Calculated properties

## orthorhombic osmium tetraphosphide (C222₁, no. 20)
OFR2 results
mean electron mass: 0.35 electron masses

## monoclinic AgZnAlSe₃ (Cm, no. 8)
PBEsol results
mean electron mass: 0.10 electron masses

## Zn2HfO4 (Fd-3m)
r2SCAN results
mean electron mass: 0.35 electron masses

## orthorhombic Mg₄S₂SeTe (Amm2, no. 38)
r2SCAN+SOC results
mean electron mass: 0.28 electron masses

## orthorhombic HgZnSe₂ (Pmn2₁, no. 31)
HSE06 results
mean electron mass: 0.07 electron masses

## cubic SrCa₃Cl₈ (Pm3̄m, no. 221)
mBEEF results
mean electron mass: 0.88 electron masses

## trigonal SnSiSSe₃ (P3m1, no. 156)
BEEF-vdW results
mean electron mass: 0.42 electron masses

## trigonal YAgSe₂ (P3m1, no. 156)
PBEsol results
mean electron mass: 0.20 electron masses